First-principles data

| Crystal | Symmetry | Case | Method | Remark | Result |
|---|---|---|---|---|---|
| O vacancy with 2 added F atoms near the amorphous Al2O3/amorphous InGaZn4O7 interface | - | within non-crystalline Al2O3, 0.2 Å from interface no. 1 | HSE | one site in one model; a nearby site is lower; a lower state of another sort isn't counted; a lower structure may be missing; not checked against measurements | E_b relative to 2 free F atoms (positive if bound), at fixed charge q = +2 5.67 eV; E_b relative to 2 free F atoms (positive if bound), E_F at the VBM of a-InGaZn4O7 5.67 eV; binding energy of 2 F relative to free atoms (positive = bound), with the Fermi level at midgap of amorphous InGaZn4O7 6.78 eV; −ΔE for the capture of 2 free F atoms, E_F at the CBM of a-InGaZn4O7 9.26 eV |
| amorphous HfO2 with 6.7 OH per nm² | - | trichloro(cyclopentadienyl)hafnium adsorbed on a full inhibitor layer of bis(dimethylamino)dimethylsilane (bound by SiMe2(NMe2)2 + H* → SiC4H12N* + C2H7N; 1.7 per nm²), less one molecule per cell,, 1.19 nm² cell | r2SCAN+rVV10 | not checked against measurements; includes a rearrangement of the surface; one patch of a glass that a learned potential made | energy of molecular adsorption, with negative values meaning bound -1.31 eV |
| CH3CH2C* on mixed Ru/Si-terminated RuSi(110) (CsCl structure) | - | - | rev-vdW-DF2 | this method missed its lab check | formation energy relative to CH4(g) and H2(g) 2.44 eV |
| cleavage of the MoF–S bond in gas-phase MoSF | - | - | CCSD(T)//ωB97X-D3(BJ) | not checked against measurements; some of this molecule's thresholds have a large triples correction | ΔE_diss(0 K) 4.67 eV |
| pristine Ru(0001) | - | C atom (bonded to 2 H and C, and to 2 Ru of the surface) of intact adsorbed (2,4-dimethylpentadienyl)(ethylcyclopentadienyl)ruthenium, 0.99 nm⁻² coverage | r2SCAN ΔSCF on r2SCAN+rVV10 geometries | its lab check passed, but had no case like this; partly dissociated, with a bond stretched by over 18% | C 1s core-electron binding energy (CEBE) from E_F on a scale anchored to one measured line 284.33 eV |
| cubic Cu | Fm-3m, cubic | interstitial H paired with W substituting for Cu, separated by 4.04 Å, 1 host atom adjacent to both, 6 Cu around H, 108-site supercell | PBEsol on rescaled r2SCAN geometries | not checked against measurements | pair binding energy (positive when binding is favorable) 0.043 eV |
| low-density a-InGaZnO4 model with ρ = 5.24 g·cm⁻³ | - | metal with a share of the trapped electrons at an O vacancy (charge 0) | HSE06 on r2SCAN geometries | such values missed their lab check, which had only other elements; a learned potential made the glass; some sites include a lasting rearrangement of the glass | unsigned ¹¹⁵In QCC (C_Q), avg. of 19 In sites 349 MHz; smallest absolute ¹¹⁵In quadrupole coupling constant C_Q among 19 sites where the atom is In 188 MHz; highest absolute value of C_Q(¹¹⁵In) across 19 sites occupied by indium 551 MHz; SD (1σ) of abs(C_Q) for ¹¹⁵In over 19 In sites 88 MHz; mean absolute nuclear quadrupole coupling constant C_Q of indium-115 across the 9 sites with 3 bonded oxygen neighbours 381 MHz; mean absolute nuclear quadrupole coupling constant C_Q of indium-115 across the 9 sites with 4 bonded oxygen neighbours 295 MHz |
| a-In2O3 | - | O atom (neighbours In at 2.12 Å (which has 6 O), In at 2.12 Å (6 O), In at 2.13 Å (6 O)), pristine, quenched model 4, 1 eV broadening, energies calibrated against the measured ZnO peak | r2SCAN with half a core hole | such values missed their lab check; a learned potential made the glass | O K-edge onset energy (σ = 0.25 Mb) 530.93 eV; O K-edge XAS centroid (528–548 eV) 537.94 eV; O K-edge XANES peak energy (peak 1 of 3) 533.4 eV; energy of the 2nd of 3 maxima in the oxygen K-edge X-ray absorption spectrum 536.1 eV; O K-edge XAS peak energy E_peak (3rd of 3) 539.3 eV |